The O–N complex (O_i–N_i) in 4H-SiC (4H polytype, charge +2, spin 1/2, about Cs symmetry, nucleus: N with 2 C at 1.39 to 1.43 Å and 1 Si at 1.68 Å, part of the defect and with the most spin) was studied in r²SCAN on HSE06 geometries, where its quadrupole coupling eQVzz/h of ¹⁴N equals 2.88 MHz and its net spin on the atom (in its Voronoi cell) equals 0.316 electrons.

N on O's site in rutile SnO2 (P42/mnm) (charge +2, spin 1/2, about C1 symmetry, nucleus: N with 1 O at 1.40 Å and 2 Sn at 2.06 to 2.25 Å, part of the defect and with the most spin) was studied in r²SCAN on HSE06 geometries (remark: this charge is never the stable one), where its quadrupole coupling eQVzz/h of ¹⁴N equals -5.10 MHz and its net spin on the atom (in its Voronoi cell) equals 0.780 electrons.

The H–vacancy complex (H_i–V_N) in wurtzite AlN (No. 186) (charge -1, spin 1/2, about C1 symmetry, nucleus: N with 4 Al at 1.85 to 1.94 Å, 4.85 Å from the atom with the most spin) was studied in r²SCAN on HSE06 geometries, where its quadrupole coupling eQVzz/h of ¹⁴N equals -0.32 MHz and its net spin on the atom (in its Voronoi cell) equals 0.039 electrons.

The N interstitial in cubic diamond (C) (charge 0, spin 1/2, about C2v symmetry, nucleus: N with 3 C at 1.27 to 1.38 Å, part of the defect, 1.27 Å from the atom with the most spin) was studied in r²SCAN on HSE06 geometries, where its quadrupole coupling eQVzz/h of ¹⁴N equals -7.26 MHz and its net spin on the atom (in its Voronoi cell) equals 0.006 electrons.

Within r²SCAN on HSE06 geometries, Sb substituting for N in beta-Si3N4 (charge -1, spin 1/2, on the N site with 3 Si at a mean 1.74 Å, about Cs symmetry, nucleus: N with 3 Si at 1.76 to 1.77 Å, 2.36 Å from the atom with the most spin) (remark: this charge is never the stable one) is found to have a quadrupole coupling eQVzz/h of ¹⁴N of -1.46 MHz and a net spin on the atom (in its Voronoi cell) of 0.041 electrons.

Within r²SCAN on HSE06 geometries, the H–N complex (H_i–N_O) in Si2N2O (No. 36) (charge +1, spin 1/2, about Cs symmetry, nucleus: N with 1 H at 1.03 Å and 2 Si at 1.78 Å, part of the defect and with the most spin) is found to have a quadrupole coupling eQVzz/h of ¹⁴N of -1.69 MHz and a net spin on the atom (in its Voronoi cell) of 0.488 electrons.

Au on Si's site next to N on Si's site in diamond cubic Si (Fd-3m) (charge +1, spin 1/2, about C1 symmetry, nucleus: N with 3 Si at 1.85 to 1.86 Å, part of the defect, 4.39 Å from the atom with the most spin) was studied in r²SCAN on HSE06 geometries, where its quadrupole coupling eQVzz/h of ¹⁴N equals -2.94 MHz and its net spin on the atom (in its Voronoi cell) equals 0.008 electrons.

N substituting for Si in zinc-blende SiGe (an ordered alloy, charge 0, spin 1/2, about Td symmetry, nucleus: N with 4 Ge at 2.11 to 2.13 Å, part of the defect, 2.11 Å from the atom with the most spin) was studied in r²SCAN on HSE06 geometries, where its quadrupole coupling eQVzz/h of ¹⁴N equals 0.00 MHz and its net spin on the atom (in its Voronoi cell) equals 0.086 electrons.

The N–Si complex (N_i–Si_Hf) in monoclinic HfO2 (No. 14) (charge 0, spin 1/2, about C1 symmetry, nucleus: N with 1 O at 1.33 Å, 1 Si at 1.87 Å and 2 Hf at 2.32 to 2.77 Å, part of the defect and with the most spin) was studied in r²SCAN on HSE06 geometries (remark: this charge is never the stable one), where its quadrupole coupling eQVzz/h of ¹⁴N equals -5.25 MHz and its net spin on the atom (in its Voronoi cell) equals 0.706 electrons.

A B vacancy in cubic BN (charge -2, spin 1/2, about C3v symmetry, nucleus: N with 4 B at 1.56 to 1.59 Å, 2.44 Å from the atom with the most spin, mean of 3 alike) was studied in r²SCAN on HSE06 geometries, where its quadrupole coupling eQVzz/h of ¹⁴N equals 0.07 MHz and its net spin on the atom (in its Voronoi cell) equals 0.041 electrons.

Within r²SCAN on HSE06 geometries, Sb substituting for N in wurtzite GaN (charge +2, spin 1, about C1 symmetry, nucleus: N with 4 Ga at 1.91 to 1.98 Å, 3.16 Å from the atom with the most spin) (remark: the ground state is unsure) is found to have a quadrupole coupling eQVzz/h of ¹⁴N of 0.68 MHz and a net spin on the atom (in its Voronoi cell) of 0.107 electrons.

Within r²SCAN on HSE06 geometries, the N–Ga complex (N_O–Ga_Si) in low quartz (SiO2) (charge 0, spin 1, about C1 symmetry, nucleus: N with 1 Si at 1.77 Å and 1 Ga at 2.00 Å, part of the defect and with the most spin) is found to have a quadrupole coupling eQVzz/h of ¹⁴N of -4.85 MHz and a net spin on the atom (in its Voronoi cell) of 1.783 electrons.